DFT results

optB88-vdW predicts that Sn5Ge7 (space group P3) has an average DOS within approximately ±0.4 eV of the Fermi level of 0.127 states/eV per atom.
r2SCAN+D3(BJ) gives TiHf$_{4}$SSe$_{9}$ (space group Cm, #8) a volume per atom of 24.4 Å³/atom.
r2SCAN+D3(BJ)-ATM gives Al substituting for Ge (site 2 of 2) in SnGe3O8 (space group C2) (1 in 6) (remark: doubtful: it includes the strain energy of another functional's geometry) a substitutional energy of -0.81 eV.
r2SCAN+rVV10 gives an ultrathin sheet of TiCl$_{2}$ (space group R3m, #160) (layer count 4) (remark: doubtful) an E$_{vac}$ − E$_{CBM}$ of 3.50 eV.
r2SCAN predicts that Sc$_{4}$K$_{3}$CsTe$_{8}$ (space group Imm2, #44) has a formation energy per atom of -1.48 eV atom⁻¹.
HSE06+D3(BJ) predicts that CaP$_{2}$O$_{4}$H$_{4}$ (space group C2/c, #15) has a calculated maximum gap around the Fermi energy of 7.104 eV and a calculated energy separation between the highest filled and lowest empty states of 7.104 eV.
SevenNet-0 (machine-learned potential) gives the point defect F$_{O}$ (site 14 of 15) in Magnéli phase Ti$_{8}$O$_{15}$ (on 1 of 30 sublattice sites) a substitutional energy of 0.03 eV.
r2SCAN+D3(BJ) gives the neutral point defect v$_{Se}$ (site 3 of 5) in Pt$_{4}$HfSe$_{10}$ (space group P$\bar{3}$m1, #164) (periodic cell with 45 atoms) an average DOS within approximately ±0.4 eV of the Fermi level of 0.208 states/eV per atom.